DFT results

Formula & Case & Functional & Remark & Result \\
\hline
interstitial H in a non-crystalline In-Ga-Zn mixed oxide (In:Ga:Zn = 2:1:2 by moles of metal) & - & HSE06 (relaxed in HSE06) + transition-state theory with r2SCAN prefactors & a learned potential made the glass; the activation energy is too high, to judge by measurements & standard deviation over samples of the activation energy of the defect's diffusivity (charge +1, 100 to 400 °C) 0.20 eV \\
Ni(CO)$_4$(ads) on (Al,Ni)-terminated NiAl(110) with C$_2$H$_5$(ads) already present at 2.1 nm⁻² & surface cell area 0.94 nm² & RPBE//rev-vdW-DF2 & the same calculation in rev-vdW-DF2 missed its lab check on clean surfaces; an adsorbed state may be short-lived; it binds differently on the clean surface & change in adsorption energy from the clean surface (positive if weaker) -0.53 eV \\